DFT results

At the PET-OMAD-S (machine-learned potential) level, MoAl5 (P6_322, no. 182) shows an energy per atom referenced to the P321 structure of 1.18 meV atom⁻¹.